Compound	Symmetry	System	Theory	Remark	Substitution energy [eV]
SiAl2	I4/mmm	substitutional Ni on the Al site (Ni_Al), 1 out of 18	DFT (LDA)	doubtful: it includes the strain energy of another functional's geometry	-0.97
ordered Ge0.25Si0.75	R-3m	substitutional N on the Ge site (N_Ge), 1 out of 8	DFT-PBE	-	1.57
andalusite (Al2SiO5)	-	substitutional Sn on the Al site (Sn_Al) (6-fold site), 1 out of 8	LAK	doubtful: it includes the strain energy of another functional's geometry	7.05
molybdenum thallium telluride (Mo3TlTe3)	P63/m	substitutional Cd on the Tl site (Cd_Tl), 1 out of 4	DFT-PBEsol	-	0.69
TaSiC2	P63mc	substitutional Bi on the Si site (Bi_Si), 1 out of 8	r2SCAN+rVV10	doubtful: it includes the strain energy of another functional's geometry	3.77
Se	P3121	Sb substituting for Se, under -1% of biaxial strain in the (0001) plane, 1 in 27	DFT-PBEsol	doubtful	-0.36
InGaPAs	I212121	substitutional Si on the As site (Si_As), 1 out of 8	DFT (r2SCAN)	-	1.75
ordered Al0.5Ga0.5As	I-4m2	substitutional Se on the As site (Se_As) (next to 2 Al and 2 Ga), 1 out of 16	DFT-PBE	doubtful: it includes the strain energy of another functional's geometry	0.33
KNa2AsO4	I-42m	Sn substituting for As, 1 in 4	PET-OMat-S+D3(BJ) (machine-learned potential)	-	2.66
Sb2S3	C2/m	substitutional Bi on the S site (Bi_S) (3-fold site), 1 out of 18	MACE-MPA-0+D3(BJ) (machine-learned potential)	-	0.88
HfZrN2	P4/nmm	Cl substituting for N (next to 5 Hf and 1 Zr), 1 in 16	DFT-PBEsol	-	4.78
InGaZnO4	R3m	F substituting for O (next to 3 In and 1 Zn), 1 in 16	PBE+D4	doubtful: it includes the strain energy of another functional's geometry	0.13
defect chalcopyrite CdIn2Te4	I-4	Ga substituting for Cd, 1 in 5	MACE-MPA-0 (machine-learned potential)	-	0.43
molybdenum phosphide (MoP2)	P63/mmc	substitutional Ta on the Mo site (Ta_Mo), 1 out of 8	DFT-PBE	-	0.04
C15 HfZn2	Fd-3m	substitutional Zr on the Hf site (Zr_Hf), 1 out of 8	PET-OMat-S (machine-learned potential)	-	-0.24
ordered Sc0.875Al0.125N	Cmmm	substitutional Mg on the Sc site (Mg_Sc) (site 3 of 3), 1 out of 14	DFT (LDA)	doubtful	3.26
WHfSe2Te2	P-6m2	Bi substituting for Te, 1 in 8	rev-vdW-DF2	doubtful: it includes the strain energy of another functional's geometry	1.19
3R-MoSe2	R3m	As substituting for Se (site 1 of 2), under -0.75% of biaxial strain in the (0001) plane, 1 in 24	DFT (LDA)	doubtful: it includes the strain energy of another functional's geometry	1.35
Co9S8	Fm-3m	Ga substituting for Co (6-fold site), 1 in 18	DFT (r2SCAN)	-	1.57
scandium selenide (ScSe)	I4/mmm	substitutional Br on the Se site (Br_Se), doped at 1 in 16, biaxially strained by -1.6% in the (001) plane	DFT-PBE	-	1.59
ordered CdS0.2Te0.8	Cm	substitutional Al on the Cd site (Al_Cd) (site 4 of 5), 1 out of 15	PET-OMat-S (machine-learned potential)	-	0.30
WMoGeSi3	P4mm	substitutional Sb on the Ge site (Sb_Ge), 1 out of 4	PET-OMat-S (machine-learned potential)	-	1.46
NiCuZn2 intermetallic	Pmmm	substitutional Pd on the Ni site (Pd_Ni), -2.4% biaxial strain in the (010) plane ({001} in the parent tetragonal cell), 1/8 doping	DFT (r2SCAN)	doubtful: it includes the strain energy of another functional's geometry	-0.50
rhombohedral InSe	-	substitutional Cl on the Se site (Cl_Se) (site 1 of 2), 1 out of 14	DFT (LDA)	doubtful: it includes the strain energy of another functional's geometry	0.32
ordered W0.25Mo0.75S2	Imm2	substitutional Bi on the Mo site (Bi_Mo) (site 1 of 2), 1 out of 6	DFT-PBEsol	doubtful: it includes the strain energy of another functional's geometry	6.66
zirconium tungsten carbide (ZrWC2)	R-3m	substitutional Nb on the Zr site (Nb_Zr), 1 out of 7	DFT (LDA)	doubtful: it includes the strain energy of another functional's geometry	1.12
CuPt-ordered InGaP2	R3m	Si substituting for P (next to 1 P), 1 in 14	PET-OMAD-S+D3(BJ) (machine-learned potential)	-	1.04
ordered AlAs0.75Sb0.25	Pmm2	substitutional Bi on the Sb site (Bi_Sb), 1 out of 4	DFT (r2SCAN)	-	0.65
titanium tantalum carbide (TiTaC2)	R-3m	substitutional Nb on the Ta site (Nb_Ta), 1 out of 7	PET-OMat-S (machine-learned potential)	-	0.33
Ga6P5As	R3	substitutional Si on the Ga site (Si_Ga) (site 3 of 4), 1 out of 12	PW91	doubtful: it includes the strain energy of another functional's geometry	1.37
beta-Y2Si2O7	C2/m	Bi substituting for Si, 1 in 6	DFT-PBEsol	doubtful	7.82
gallium aluminum arsenide (Ga2AlAs3)	P63mc	substitutional Zn on the Ga site (Zn_Ga) (site 2 of 2), 1 out of 12	SevenNet-0 (machine-learned potential)	-	0.25